Computed values

We ran r²SCAN+rVV10//rev-vdW-DF2 on the reaction Ti(N(CH3)2)2(Cp)* → Ti(N(CH3)2)2* + (Cp)* on Si/Ti-terminated C54-TiSi2(131) (axes a < b < c) (remark: the same calculation in rev-vdW-DF2 missed its lab check) and found that its activation energy from the adsorbed reactant is 2.05 eV.
We ran rev-vdW-DF2 on SiH2OC(CF3)(CHC(CF3)(O))(a) → SiHOC(CF3)(CHC(CF3)(O))(a) + H(a) on rhodium(100) (remark: this method missed its lab check; the saddle is mainly another motion than the bond's breaking; further bonds break past the saddle) and found that its activation energy from the adsorbed reactant is 0.02 eV.
When the reaction CuI* → Cu* + I* on Al/Cu-terminated θ-CuAl2(101) is calculated with r²SCAN+rVV10//rev-vdW-DF2 (remark: the same calculation in rev-vdW-DF2 missed its lab check), the activation energy from the adsorbed reactant is 0.05 eV and the ETS relative to the gas-phase reactant is -3.80 eV.
When the surface reaction BH(ads) → B(ads) + H(ads) on Ir(100) is calculated with RPBE//rev-vdW-DF2 (remark: the saddle is mainly another motion than the bond's breaking), the activation energy from the adsorbed reactant is 0.26 eV.
When the elementary step SiH3Cl* → SiH2Cl* + H* over Ni/Si-terminated NiSi(111) with 7.8 Ni adatoms per nm² (surface cell area 1.16 nm²) is calculated with RPBE//rev-vdW-DF2 (remark: an adsorbed state may be short-lived; it may split as it lands; the saddle is mainly another motion than the bond's breaking), the activation energy from the adsorbed reactant is 0.00 eV.
We ran rev-vdW-DF2 on the conversion of adsorbed HCOOH to adsorbed CHOH plus adsorbed oxygen on Ru(0001) covered beforehand by 0.6 p-cymene per nm² (1.59 nm² cell, cymene: p-cymene) (remark: this method missed its lab check on clean surfaces' barriers) and found that its activation energy from the adsorbed reactant is 0.50 eV.
We ran RPBE//rev-vdW-DF2 on the reaction Al(Me-amd)Cl* → Al(Me-amd)* + Cl* on Al/Cu-terminated η2-CuAl(001) (axes b < c < a) (Me-amd: N,N'-dimethylacetamidinate) and found that its activation energy from the adsorbed reactant is 1.05 eV.
When *CH3CCH → *CH3CC + *H on the Co/Si-terminated CoSi2(110) facet is calculated with RPBE//rev-vdW-DF2, the activation energy from the adsorbed reactant is 1.79 eV and the ETS relative to the gas-phase reactant is 0.09 eV.